Simulation summary

With DFT-LDA, we obtain for rutile VO$_2$(100) surface (11.3 Å thick) a calculated band-gap energy of 0.00 eV. In the lab, bulk VO2 (phase not stated) shows a band gap of 0.61 eV (semiconducting phase, from analysis of transport data, electrical measurements).
With HSE, we obtain for Bi1 Sb1 Se2 Te1 (space group R3m) a calculated band-gap energy of 0.69 eV. When Bi1 Sb1 Se2 Te1 (phase not stated) is measured, the band gap is 0.3 eV (single crystal, approximate, bulk gap of topological insulator).
Calculations on Sr3ZrTi2O9 (space group P-3m1) with GGA-PBEsol yield a calculated band-gap energy of 2.17 eV.
Calculations on the (110) surface of InN (space group F-43m) (3.6 Å film) with DFT-LDA yield a calculated band-gap energy of 1.13 eV. In the lab, bulk InN (zincblende, F-43m) shows a band gap of 0.61 eV (direct).